DFT results

PBE run on ScInAl4N6 (Cm), +1.5% biaxial strain in the (001) plane finished: total energy per atom referenced to zero strain = 5.470 meV atom⁻¹, direction-averaged in-plane stress σip (positive for tension) = 4.907 GPa
LDA run on BiSbS3, isolated sheet, isotropic in-plane strain of +1.6% (remark: doubtful) finished: EA = 5.7 eV
r²SCAN run on PtFe (R-3m), -3% (0001) biaxial strain, out-of-plane dimension fixed (remark: not the ground state; doubtful: it includes the strain energy of another functional's geometry) finished: total energy per atom referenced to zero strain = 114.5 meV atom⁻¹
PBEsol run on Ba2ZrRuO6 (Fm-3m) finished: elastic modulus C44 = 81.48 GPa, largest local magnetic moment (spin contribution) = 1.052 Bohr magnetons, Poisson's ratio (Voigt–Reuss–Hill average) = 0.269, longitudinal sound velocity vl (polycrystalline) = 6.648 km/s, shear sound speed (polycrystalline) = 3.738 km/s, θD from the mean sound velocity = 520.4 K